First-principles data

We ran DFT (r2SCAN) on CaNiUS₃ (#63) and found that its local magnetic moment on Ni is -0.29 μB and its local magnetic moment on U is 2.06 μB.
We ran r2SCAN+rVV10 on Tl3CeY2S6 (C2/m) and found that its local magnetic moment on Ce is 0.99 μB.
We ran DFT (r2SCAN) on CsNpPuO₆ (#12) and found that its local magnetic moment on Pu is 2.73 μB.
We ran DFT (r2SCAN) on CuOsO₄ (#13) and found that its local magnetic moment on Cu is -0.29 μB and its local magnetic moment on Os is 0.55 μB.
When ZnIrCl6 (C2) is calculated with r2SCAN+rVV10, the local magnetic moment on Ir is 0.46 μB.
When Fe5CoPt2 (I4/mmm) is calculated with DFT (r2SCAN), the local magnetic moment on Co is 2.01 μB and the local magnetic moment on Pt is 0.46 μB.
When LaCeO₂S (#156) is calculated with DFT (r2SCAN), the local magnetic moment on Ce is 0.91 μB.
When YTiGe (#129) is calculated with DFT (r2SCAN), the local magnetic moment on Y is -0.17 μB and the local magnetic moment on Ti is 0.75 μB.
When MoNi₃Rh₃ (#176) is calculated with DFT (r2SCAN), the local magnetic moment on Mo is -0.15 μB, the local magnetic moment on Ni is 0.73 μB and the local magnetic moment on Rh is 0.25 μB.
We ran DFT (r2SCAN) on ZrTi2ZnN (P4/mmm) and found that its local magnetic moment on Zr is 0.07 μB and its local magnetic moment on Ti is 0.26 μB.
When GdPt2Si (Pnma) is calculated with DFT (r2SCAN), the local magnetic moment on Gd is 7.05 μB.
We ran DFT (r2SCAN) on Rb₂Fe₂US₄ (#12) and found that its local magnetic moment on Fe is 3.02 μB and its local magnetic moment on U is -2.24 μB.
We ran DFT (r2SCAN) on Hf3Co7Ni2 (R-3m) and found that its local magnetic moment on Ni is 0.19 μB.
We ran DFT (r2SCAN) on Sc₄Si₂C (#12) and found that its local magnetic moment on C is -0.05 μB.
We ran DFT (r2SCAN) on KAgNpS3 (Cmcm) and found that its local magnetic moment on Np is 3.00 μB.
We ran DFT (r2SCAN) on Ba₅Sr₅In₂ (#12) and found that its local magnetic moment on In is -0.08 μB.
We ran DFT (r2SCAN) on Cr₅Ir (#65) and found that its local magnetic moment on Ir is 0.17 μB.
When LiCeHf₂N₄ (#63) is calculated with DFT (r2SCAN), the local magnetic moment on Ce is 0.70 μB.
We ran r2SCAN+rVV10 on Rb₄N₂Br₃ (#15) and found that its local magnetic moment on N is 0.15 μB.
When Nb2Te3S (P3m1) is calculated with r2SCAN+rVV10, the local magnetic moment on S is 0.04 μB.
We ran DFT (r2SCAN) on WFe₃ (#71) and found that its local magnetic moment on W is -0.50 μB.
When KNaNp₂Br₈ (#2) is calculated with r2SCAN+rVV10, the local magnetic moment on Np is 3.74 μB.
We ran DFT (r2SCAN) on La4MgGa (Pm) and found that its local magnetic moment on Mg is 0.06 μB.
When Gd₂Cu(SO₄)₂(TeO₃)₂ (#2) is calculated with r2SCAN+U, the local magnetic moment on Gd is 6.87 μB and the local magnetic moment on Cu is 0.72 μB.
We ran r2SCAN+U on Ag₅Ni₂F₁₂ (#12) and found that its local magnetic moment on Ni is 1.72 μB.
When Ti₂RhCu₃ (#70) is calculated with DFT (r2SCAN), the local magnetic moment on Ti is 0.31 μB and the local magnetic moment on Rh is -0.05 μB.
We ran r2SCAN+U on Cs₂CaPuBr₆ (#225) and found that its local magnetic moment on Pu is 5.56 μB.
When Li3Mn2PuS6 (C2/m) is calculated with DFT (r2SCAN), the local magnetic moment on Mn is 4.04 μB and the local magnetic moment on Pu is 4.21 μB.
We ran DFT (r2SCAN) on Ta₂CrCo₃ (#166) and found that its local magnetic moment on Ta is -0.12 μB, its local magnetic moment on Cr is 1.61 μB and its local magnetic moment on Co is 1.44 μB.
When USnS₃ (#62) is calculated with r2SCAN+rVV10, the local magnetic moment on U is 1.90 μB.
When CsEuMgS₃ (#63) is calculated with r2SCAN+rVV10, the local magnetic moment on Eu is 6.31 μB.
When Ba2SrNbO6 (C2/m) is calculated with DFT (r2SCAN), the local magnetic moment on Nb is -0.03 μB.